cubic In<sub>2</sub>Ge<sub>2</sub>O<sub>7</sub> by the study of doping limits (r2SCAN, against HSE06's band edges) → n-type doping limit below the conduction band minimum -0.88 eV, Fermi-level limit for hole doping, measured upward from the top of the valence band 1.54 eV
beta-Mg<sub>2</sub>P<sub>2</sub>O<sub>7</sub> by the study of doping limits (r2SCAN, against HSE06's band edges) → n-type doping limit below the conduction band minimum 2.34 eV, Fermi-level limit for hole doping, measured upward from the top of the valence band 1.17 eV
CdGeP<sub>2</sub> chalcopyrite by the study of doping limits (r2SCAN, against HSE06's band edges) → n-type doping limit below the conduction band minimum 0.013 eV, Fermi-level limit for hole doping, measured upward from the top of the valence band -0.07 eV
Cu<sub>2</sub>GeSeS<sub>2</sub> in Cc, No. 9 by the study of doping limits (r2SCAN, against HSE06's band edges) → n-type doping limit below the conduction band minimum 0.18 eV, Fermi-level limit for hole doping, measured upward from the top of the valence band -0.43 eV, lower of the n-type and p-type doping limits -0.43 eV
gamma-TeO<sub>2</sub> by the study of doping limits (r2SCAN, against HSE06's band edges) → n-type doping limit below the conduction band minimum 1.20 eV
BaSb<sub>2</sub>Se<sub>4</sub> in P2<sub>1</sub>/c, No. 14 by the study of doping limits (r2SCAN+rVV10, against HSE06's band edges) → n-type doping limit below the conduction band minimum 0.47 eV, Fermi-level limit for hole doping, measured upward from the top of the valence band -0.06 eV, lower of the n-type and p-type doping limits -0.06 eV
La<sub>3</sub>BiO<sub>6</sub> in R-3, No. 148 by the study of doping limits (r2SCAN, against HSE06's band edges) → n-type doping limit below the conduction band minimum 2.28 eV
Mg2ScSbO6 in R3 by the study of doping limits (r2SCAN, against HSE06's band edges) → n-type doping limit below the conduction band minimum 2.11 eV, Fermi-level limit for hole doping, measured upward from the top of the valence band 2.18 eV
Na<sub>3</sub>YSi<sub>2</sub>O<sub>7</sub> in P6<sub>3</sub>, No. 173 by the study of doping limits (r2SCAN, against HSE06's band edges) → n-type doping limit below the conduction band minimum 0.37 eV
Cu<sub>2</sub>InAlSe<sub>2</sub>S<sub>2</sub> in P1, No. 1 by the study of doping limits (r2SCAN+rVV10, against HSE06's band edges) → n-type doping limit below the conduction band minimum 0.50 eV, Fermi-level limit for hole doping, measured upward from the top of the valence band -0.18 eV, max(n-type doping limit below CBM, p-type doping limit above VBM) 0.50 eV
ZrSi<sub>2</sub>O<sub>6</sub> in C2/c, No. 15 by the study of doping limits (r2SCAN, against HSE06's band edges) → n-type doping limit below the conduction band minimum 0.12 eV, Fermi-level limit for hole doping, measured upward from the top of the valence band 1.21 eV
Sc<sub>2</sub>TeS<sub>2</sub> in Immm, No. 71 by the study of doping limits (r2SCAN, against HSE06's band edges) → n-type doping limit below the conduction band minimum -0.22 eV, Fermi-level limit for hole doping, measured upward from the top of the valence band 0.42 eV, lower of the n-type and p-type doping limits -0.22 eV
LiMgAs in F-43m, No. 216 by the study of doping limits (r2SCAN, against HSE06's band edges) → n-type doping limit below the conduction band minimum -0.079 eV, Fermi-level limit for hole doping, measured upward from the top of the valence band 0.16 eV
CuBS2 in I-42d by the study of doping limits (r2SCAN, against HSE06's band edges) → n-type doping limit below the conduction band minimum 1.49 eV, Fermi-level limit for hole doping, measured upward from the top of the valence band -0.72 eV, lower of the n-type and p-type doping limits -0.72 eV
Sc2W3O12 in Pbcn by the study of doping limits (r2SCAN, against HSE06's band edges) → n-type doping limit below the conduction band minimum 0.70 eV
Cu<sub>3</sub>TeS<sub>3</sub>Cl in R3m, No. 160 by the study of doping limits (r2SCAN, against HSE06's band edges) → n-type doping limit below the conduction band minimum 1.02 eV, Fermi-level limit for hole doping, measured upward from the top of the valence band -0.06 eV
CuHg<sub>2</sub>BS<sub>4</sub> in I-4, No. 82 by the study of doping limits (r2SCAN, against HSE06's band edges) → n-type doping limit below the conduction band minimum 0.469 eV, Fermi-level limit for hole doping, measured upward from the top of the valence band 0.12 eV
Cd<sub>5</sub>Te<sub>4</sub>S in R3m, No. 160 by the study of doping limits (r2SCAN, against HSE06's band edges) → n-type doping limit below the conduction band minimum -0.621 eV, Fermi-level limit for hole doping, measured upward from the top of the valence band -0.19 eV
GeSb<sub>4</sub>S<sub>8</sub> in F-43m, No. 216 by the study of doping limits (r2SCAN+rVV10, against HSE06's band edges) → n-type doping limit below the conduction band minimum 0.23 eV
ZnAl10O16 in R3m by the study of doping limits (r2SCAN, against HSE06's band edges) → n-type doping limit below the conduction band minimum 2.75 eV, Fermi-level limit for hole doping, measured upward from the top of the valence band 2.51 eV
Rb₂HgSnTe₄ in I4̄2m, no. 121 by the study of doping limits (r2SCAN+rVV10, against HSE06's band edges) → n-type doping limit below the conduction band minimum -0.436 eV
CuAu-ordered InGaSb<sub>2</sub> by the study of doping limits (r2SCAN+rVV10, against HSE06's band edges) → n-type doping limit below the conduction band minimum -0.55 eV, Fermi-level limit for hole doping, measured upward from the top of the valence band -0.73 eV
β-AgGaO<sub>2</sub> by the study of doping limits (r2SCAN, against HSE06's band edges) → n-type doping limit below the conduction band minimum -0.39 eV
Rb<sub>2</sub>CN<sub>2</sub> in C2/m, No. 12 by the study of doping limits (r2SCAN+rVV10, against HSE06's band edges) → n-type doping limit below the conduction band minimum 0.72 eV, Fermi-level limit for hole doping, measured upward from the top of the valence band 1.17 eV
β-SrCN2 in R-3m by the study of doping limits (r2SCAN, against HSE06's band edges) → n-type doping limit below the conduction band minimum -0.56 eV, Fermi-level limit for hole doping, measured upward from the top of the valence band 1.24 eV
YCuTe<sub>2</sub> in P2/m, No. 10 by the study of doping limits (r2SCAN+rVV10, against HSE06's band edges) → n-type doping limit below the conduction band minimum 0.44 eV, Fermi-level limit for hole doping, measured upward from the top of the valence band -0.34 eV
Zn<sub>2</sub>Ga<sub>2</sub>O<sub>5</sub> in R3m, No. 160 by the study of doping limits (r2SCAN, against HSE06's band edges) → n-type doping limit below the conduction band minimum 0.027 eV, Fermi-level limit for hole doping, measured upward from the top of the valence band 1.95 eV
calcite-type GaBO<sub>3</sub> in R-3c, No. 167 by the study of doping limits (r2SCAN, against HSE06's band edges) → n-type doping limit below the conduction band minimum 0.47 eV, Fermi-level limit for hole doping, measured upward from the top of the valence band 1.11 eV
Mg<sub>2</sub>Si<sub>2</sub>AsP<sub>3</sub> in C2, No. 5 by the study of doping limits (r2SCAN, against HSE06's band edges) → n-type doping limit below the conduction band minimum -0.28 eV, Fermi-level limit for hole doping, measured upward from the top of the valence band 0.31 eV, max(n-type doping limit below CBM, p-type doping limit above VBM) 0.31 eV
Al<sub>2</sub>GeSe in I-42d, No. 122 by the study of doping limits (r2SCAN, against HSE06's band edges) → n-type doping limit below the conduction band minimum 0.29 eV, Fermi-level limit for hole doping, measured upward from the top of the valence band 0.37 eV
AgZn<sub>2</sub>GaSe<sub>4</sub> in I-42m, No. 121 by the study of doping limits (r2SCAN, against HSE06's band edges) → n-type doping limit below the conduction band minimum 0.43 eV, Fermi-level limit for hole doping, measured upward from the top of the valence band 0.39 eV
CuHg<sub>2</sub>GaTe<sub>4</sub> in I-42m, No. 121 by the study of doping limits (r2SCAN, against HSE06's band edges) → n-type doping limit below the conduction band minimum -0.048 eV, Fermi-level limit for hole doping, measured upward from the top of the valence band 0.05 eV